crystal	symmetry	theory	CIE 1976 lightness	CIELAB a*	yellowness (b*)	chroma (C*_ab)
monoclinic La₆As₂Te₃S	C2/m	r²SCAN+rVV10	54	-7	-7	10
tetragonal HfCoIn₅	P4/mmm	DFT-r2SCAN	79	-4	-2	4
Ti2MoRh	P4/mmm	DFT-r2SCAN	83	1	2	2
trigonal HfTi₂Zn₃	P3̄m1	DFT-r2SCAN	78	0.00	6	6
tetragonal DyFe₄Al₈	I4/mmm	DFT-r2SCAN	75	4	1	4
tetragonal SrScZn₂	P4/mmm	DFT-r2SCAN	77	2	-2	3
D019 LaAl₃	-	DFT-r2SCAN	83	-1	1	1
tetragonal BaPtAs	I4₁md	r²SCAN+rVV10	71	-2	12	12
HoZrSb	I4/mmm	r²SCAN+rVV10	71	1	-1	1
orthorhombic CrB	-	DFT-r2SCAN	77	4	6	7
tetragonal LaHfCo	P4/nmm	DFT-r2SCAN	78	5	-3	6
hexagonal LaPtSb	P6₃/mmc	r²SCAN+rVV10	71	5	-1	5
orthorhombic LaYPt₂Ge₄	Immm	DFT-r2SCAN	74	0.00	0.00	0.00
Sr2Ru7B8	P42/m	DFT-r2SCAN	74	0.00	2	2
YZnAlGe2	P3m1	DFT-r2SCAN	72	3	-8	9
monoclinic Ti₃Nb₂Si₄	P2₁/c	DFT-r2SCAN	76	3	5	6